{"formula": "orthorhombic ordered Hg0.5Mg0.25Zn0.25Se0.5Te0.5", "sg": "Pmm2", "case": "2/2 superlattice", "xc": "HSE06", "calculated band gap [eV]": 0.79}
{"formula": "GaTe", "case": "nanosheet, bilayer, 0° twist, Te atop Te", "xc": "HSEsol", "calculated band gap [eV]": 1.70}